Calculated properties

[DD-RSH-CAM] cubic ordered In0.25Al0.75As [P-43m], substitutional Fe on the In site (FeIn), an ordered alloy: nearest-neighbour Fe–As distance, charge state 0 = 2.49 Å, displacement of Fe from the lattice site in charge state 0 = 0.00 Å, nearest-neighbour Fe–As distance, charge state -1 = 2.52 Å, displacement of Fe from the lattice site in charge state -1 = 0.00 Å